DFT results

Compound	Case	Functional	Remark	ΔE_ZPE, adsorbed reactant to TS [eV]	ZPE correction to ETS (referenced to the separated reactants) [eV]	ΔZPE for reactant adsorption [eV]
a-SiO₂ with 4.1 Si-CH₃ groups/nm²	etch step (*O)3Si(CH3) + H2O(g) → (*O)3Si(OH) + CH4(g) (H2O replacing CH3), at the Si atom initially coordinated to three O at 1.61, 1.64 and 1.66 Å and one C at 1.84 Å, breaking the 1.84 Å bond, 1.45 nm² supercell	r²SCAN+rVV10	one patch of a glass that a learned potential made; one site of one small amorphous model	-0.09	-0.03	0.06